Formula; Space group; System; Theory; Result
PbPtBr6; C2/c; interstitial H; the study of a defect (r2SCAN+rVV10, against HSE06's band edges); "formation energy of interstitial H⁺ at the valence-band top -0.62 eV; defect's formation energy in mid-gap, under the growth that favours it 0.64 eV"
Ag2HgGeSe3S; Cm; interstitial H (H_i); r2SCAN+rVV10, against HSE06's band edges; formation energy of interstitial H⁺ at the valence-band top 0.53 eV
Cu7HgTeI7; R3m; interstitial H (H_i); r2SCAN, against HSE06's band edges; formation energy of interstitial H⁺ at the valence-band top 1.10 eV
PtGeSe; Pca21; interstitial H (H_i); r2SCAN+rVV10, against HSE06's band edges; formation energy of interstitial H⁺ at the valence-band top 1.06 eV